calcium platinum zinc silicide Ca2Pt3ZnSi4 [P-4m2], neutral Si vacancy (site 3 of 3), 40-atom supercell by hybrid DFT (HSE06) => density of states within about 0.4 eV of the Fermi energy 0.303 states/eV per atom
Mg4Hg6Te3S5Se2 [C2] by PET-OMAD-S+D3(BJ) (machine-learned potential) => E_form -0.55 eV per atom
iron germanide Fe2Ge [I4/mmm] by hybrid DFT (HSE06) => net spin moment 1.91 μB per atom
Y3PSb2 [I4/mmm], (110) surface, 11.9 Å film by r2SCAN+SOC => calculated band gap 0.00 eV
MgIrRhAl [F-43m], (110) surface, 6.4 Å film by HSE12s (remark: doubtful: it includes the strain energy of another functional's geometry) => E_surf 2.21 J/m²
YCuMoWO8 [P1] by DFT (r2SCAN) => directionally averaged hole effective mass (harmonic mean) 2.865 m_e, median of the energy distribution of optical transitions 5.386 eV, excess enthalpy over a mechanical mixture of P-1 YCuW2O8 and P-1 YCuMo2O8 -1.525 meV/atom
Mg2Ga2S2Se3 [P-3m1], 2D sheet, layer count 2 by DFT (LDA) => electron effective mass 0.12 m_e
Co-Ni-Cu compound CoNi4Cu5 [C2/m] by DFT (r2SCAN) => shortest interatomic distance 2.435 Å
La4PdPSeS [P2/m] by HISS => bulk modulus B 74 GPa
Nd2O2S [P-3m1] by MS0 => largest atomic spin magnetic moment 2.544 μ_B
titanium niobium nitride Ti4Nb3N7 [C2/m], neutral N vacancy (site 4 of 4), 42-atom host supercell, chemical potentials taken from the elemental phases by DFT-PBEsol => formation energy 2.42 eV
MnFeGe [Pmmn] by SevenNet-l3i5 (machine-learned potential) (remark: without LO-TO splitting) => highest-frequency Γ mode without LO–TO splitting 268 cm-1